DFT results

DFT-r2SCAN run on V2FePd3 (space group Cmmm) finished: maximum local moment m_max = 3.16 Bohr magnetons, saturation magnetic polarisation J_s = 0.00 T, absolute value of the spin polarization at E_F = 0.0 %
DFT-HSE06 run on Co3TeO6 (space group R3) finished: calculated minimum direct band gap = 2.42 eV
r2SCAN+U run on Sr2MnMoO6 (space group P21/c) finished: enthalpy of formation = -2.65 eV/atom
DFT-r2SCAN run on NaZn4Sb2As (space group R-3m) finished: atomic volume = 23.1 A^3/atom
DFT-HSE06 run on Rb2Tl8S5 (space group I422) finished: calculated minimum direct band gap = 0.73 eV
DFT-PBE run on Zr3Co5Al3 (space group P3m1) finished: magnetic moment per atom = 0.00 μ_B/atom
a learned potential (on structures that it relaxed and DFT didn't) run on zinc-blende MgSe, ion: Mg, by: vacancy, directions: 1 finished: ML-potential V_Mg hopping barrier E_mig for the easiest percolating pathway = 0.78 eV
DFT-r2SCAN run on In2Te3 (space group Imm2) finished: enthalpy of formation = -0.45 eV/atom; vs lab value: In2Te3 (F-43m): formation enthalpy = -47.4 kcal/mol (298 K, combustion calorimetry)
r2SCAN+U run on NiVCl6 (space group R3) (remark: the magnetic order is undecided) finished: maximum local moment m_max = 1.66 Bohr magnetons, saturation magnetic polarisation J_s = 0.06 T, energy gain of the FM state over the most stable alternative spin configuration = -8 meV per magnetic atom
DFT-PBE run on MoSi2 (space group C222) finished: theoretical density = 6.21 g/cm^3, signed distance to the hull of all other phases (positive above) = 19 meV per atom, cohesion energy = 5.62 eV/atom, electronic DOS g(E_F) = 0.026 per eV per atom; vs lab value: MoSi2 (tetragonal MoSi2 type, I4/mmm): density = 6.28 g/cm³
DFT-r2SCAN run on IrVO4 (space group P21) finished: enthalpy of formation = -1.79 eV/atom
DFT-r2SCAN run on K2Au15Pb2 (space group R-3m) finished: theoretical density = 14.35 g/cm^3, signed distance to the hull of all other phases (positive above) = 44 meV per atom, cohesion energy = 3.22 eV/atom, electronic DOS g(E_F) = 0.32 per eV per atom